Calculated properties

PBE0-D3(BJ) run on gaseous Li(guan), guan: N,N'-diisopropyl-2-dimethylamidoguanidinato finished: d_min(Li-N), central atom to ligand = 1.874 Å, largest Li-N separation between central Li and a ligand N = 1.878 Å, IAO charge on the central Li = 0.84 e, Bader partial charge on the Li centre = 0.90 e